Computed values

When ZnRh3 [P4/mmm, #123] is calculated with PBEsol, the heat of formation is -0.14 eV per atom. When SnNi3N [Pm-3m, #221] (+1.5% equibiaxial strain in (111)) is calculated with HSE06, the lowest q = 0 optical phonon frequency ν_opt (minus sign if imaginary) is 54.51 1/cm. We ran r2SCAN on B20 RuGe [P213] (-3% uniaxial strain along [001]) and found that its elastic strain energy is 6.874 meV atom⁻¹ and its σ (uniaxial, tension positive) is -5.351 GPa. We ran PBEsol on MnScAsO [P4/nmm, #129] (-0.5% equibiaxial strain in (001)) and found that its volume per atom is 13.6 Å3/atom. We ran AM05 on ReHf [Pm-3m, #221] and found that its heat of formation is -0.27 eV per atom. We ran CHGNet 0.3.0+D3(BJ) (machine-learned potential) on krypton (Kr) [Pm-3n, #223] (at 6 gigapascals) and found that its volume per atom is 26.1 Å3/atom. We ran PBEsol on vanadium diarsenide (VAs2) [P6422, #181] and found that its theoretical density is 7.410 g cm⁻³, its mean distance to the closest neighbouring atom is 2.709 Å, its a-axis length is 4.707 Å, its unit cell dimension c is 7.034 Å and its average distance from the V site to its 10 nearest neighbors is 2.714 Å. We ran PET-OMAD-S (machine-learned potential) on Zn2Cd3S3Te2 [C2] and found that its polycrystalline shear modulus in the Voigt-Reuss-Hill approximation is 20.22 GPa, its VRH-averaged elastic modulus E is 54.00 GPa, its highest zone-center phonon frequency of the computed cell is 292.2 1/cm, its ΔE_mix vs. C2 Zn5S3Te2 and C2 Cd5S3Te2 is 6.279 meV atom⁻¹, its Hill-averaged Poisson ratio is 0.335 and its longitudinal sound speed in the polycrystalline material is 3.913 km/s. When AlIn7 [P-6m2, #187] is calculated with PBEsol, the volume per atom is 24.7 Å3/atom. When HgMn2SeTe2 [Cm, #8] is calculated with MACE-MPA-0 (machine-learned potential) (remark: not the ground state), the polycrystalline shear modulus in the Voigt-Reuss-Hill approximation is 12.86 GPa, the VRH-averaged elastic modulus E is 34.83 GPa, the Hill-averaged Poisson ratio is 0.354, the longitudinal sound speed in the polycrystalline material is 3.187 km/s, the polycrystalline transverse sound velocity is 1.516 km/s and the Debye temperature from elastic constants is 160.1 K. When SnLaZn [I4/mmm, #139] is calculated with SevenNet-0 (machine-learned potential), the volume per atom is 26.7 Å3/atom. We ran SOGGA on AlZn2MgCa [I-4m2, #119] (-0.75% equibiaxial strain in (001)) (remark: without LO-TO splitting) and found that its highest Γ-point phonon frequency is 287 1/cm. When CuNiZr [I4mm, #107] (using the TiNiCu cell parameters) is calculated with r2SCAN, the density of states N(E) averaged over approximately EF ± 0.2 eV is 0.401 states/eV per atom and the mean magnitude of the group velocity on the Fermi surface is 5.062 10⁵ m/s. When La2LiC3O9F [P-6m2, #187] is calculated with vdW-DF2, the heat of formation is -2.58 eV per atom. We ran HISS on Ni3V [Fmmm, #69] and found that its density of states N(E) averaged over approximately EF ± 0.4 eV is 0.364 states/eV per atom and its highest zone-center phonon frequency of the computed cell is 313.6 1/cm. When rutile titania (strained +3.6% in shear between [110] and [001]) is calculated with PBEsol (remark: doubtful: two programs disagree under PBEsol), the lowest q = 0 optical phonon frequency ν_opt (minus sign if imaginary) is -66.09 1/cm.